Computed values

Task: estimate the r2SCAN on HSE06 geometries result for As(N) in aluminium nitride (charge +1, spin 1/2, about C3v symmetry, nucleus: Al with 3 N at 1.85 to 1.88 Å and 1 As at 2.27 Å, 2.27 Å from the atom with the most spin, mean of 3 alike).
Answer: aluminum-27 nuclear quadrupole coupling eQV_zz/h 6.31 MHz and Voronoi atomic spin population ρ 0.011 electrons

Q: What does r2SCAN on HSE06 geometries give for Si(Al)–V(Al) in alpha-aluminum(III) oxide (space group No. 167) (charge -1, spin 1/2, about C1 symmetry, nucleus: Al with 6 O at 1.84 to 1.99 Å, 1.99 Å from the atom with the most spin)?
A: The aluminum-27 nuclear quadrupole coupling eQV_zz/h is 4.03 MHz and the Voronoi atomic spin population ρ is -0.006 electrons.